First-principles data

formula & space group & method & remark & result \\
\hline
Ca2ZnSnF8 & P2/m, monoclinic & r2SCAN & - & VB1–VB2 splitting 2.39 eV \\
K2MoAs2O9 & P21/c, monoclinic & r2SCAN & - & arsenic 4p occupation number per atom 1.2; barycentre of the filled part of the As 4p band referenced to the valence band edge Ev -4.35 eV; oxygen 2p occupation number per atom 4.9; barycentre of the filled part of the O 2p band referenced to the valence band edge Ev -2.09 eV \\
Cs4TeSe & P4/mmm, tetragonal & HSE06 & - & computed lowest direct bandgap 2.63 eV; bandgap calculated with spin–orbit coupling (SOC) 2.49 eV; computed SOC-corrected minimum direct gap 2.49 eV \\
CsKZnI4 & P21/m & r2SCAN+rVV10 & - & iodine 5p occupation number per atom 5.6; barycentre of the filled part of the I 5p band referenced to the valence band edge Ev -1.20 eV \\
PbUSn2S6 & R3, rhombohedral & r2SCAN+rVV10 shifted to the HSE06 gap & - & computed excess of the optical onset over the energy gap 0.27 eV; threshold energy for direct absorption of 10 per micrometer 1.86 eV; absorption coefficient at 589 nm from direct transitions 48 per μm; ideal solar cell efficiency η (thickness L = 0.5 μm, direct absorption) 24.8 % \\
Ta5Ir4Pd & P4/mmm, tetragonal & r2SCAN & - & unscreened Drude plasma frequency ħω_p 6.44 eV; minimum Drude plasma frequency over polarization directions 5.09 eV; energy of the lowest-lying plasmon 14.72 eV; solar absorptance at zero transmittance 38 %; luminous transmittance of a 10 nm thick film 21 %; width of the hyperbolic region 0.00 eV \\
YTa2B6 & P6/mmm, hexagonal & r2SCAN & - & resistivity × MFP, worst axis 11.1 ×10⁻¹⁶ Ω m² \\
RbP3O8 & P-3, trigonal & r2SCAN shifted to the HSE06 gap & - & threshold energy for direct absorption of 1 per micrometer 7.95 eV; computed excess of the optical onset over the energy gap 0.72 eV; threshold energy for direct absorption of 10 per micrometer 8.25 eV; absorption coefficient at 589 nm from direct transitions 0.00 per μm; ideal solar cell efficiency η (thickness L = 0.5 μm, direct absorption) 0.0 % \\
CaNiAs2 & Cmcm, orthorhombic & r2SCAN & metallic, and in good metals electrons carry most of the heat & K/G 2.74; speed of sound (longitudinal) 4.78 km s⁻¹; S-wave velocity VS 2.37 km s⁻¹; average acoustic velocity 2.66 km s⁻¹; θD 298 K; minimum lattice thermal conductivity κ_min 0.75 W/mK \\
YCo2Al5 & Immm & r2SCAN & - & ħω_p 4.23 eV; r.m.s. Fermi speed 4.50 ×10⁵ m/s; λ × ρ0 13.2 ×10⁻¹⁶ Ω m²; smallest principal plasma frequency 3.53 eV; largest principal value of ωp 4.76 eV; resistivity scaling figure of merit ρλ for the best axis 10.5 ×10⁻¹⁶ Ω m² \\
Mg2AgAu4Sn & R-3m, rhombohedral & r2SCAN & - & small-sphere absorption in water over the 400–700 nm range 11 μm²/μm³; small-sphere absorption in water over the 700–1350 nm range 2.9 μm²/μm³ \\
La8Sb4AsSe3 & R-3m, rhombohedral & r2SCAN+rVV10 & - & imaginary dielectric function ε2 (interband only) at 0.5 eV 3.4; imaginary dielectric function ε2 (interband only) at 0.75 eV 1.6; imaginary dielectric function ε2 (interband only) at 1 eV 0.93; imaginary dielectric function ε2 (interband only) at 1.25 eV 0.75; imaginary dielectric function ε2 (interband only) at 1.5 eV 2.3; imaginary dielectric function ε2 (interband only) at 2 eV 6.3 \\